ordered Ta0.25Nb0.75P in P1, chemically ordered, Cm | HSEsol | computed band-gap energy: 0.00 eV
Cs2NaInCl6 in Fm-3m, -1.6% biaxial strain in the (001) plane | GLLB-SC (remark: doubtful) | hole effective mass (harmonic mean over directions): 1.787 m_0
ordered Cd0.5Zn0.5S0.5Se0.5 in P3m1, +3% (11-20) biaxial strain | DFT (PBE) | hole effective mass (harmonic mean over directions): 0.237 m_0 | elastic strain energy: 12.86 meV atom⁻¹ | ⟨σ∥⟩ (tension positive): 2.695 GPa
TiSn2SSe5 in P3m1 | PBE+D3(BJ) | V/N: 23.5 Å^3/atom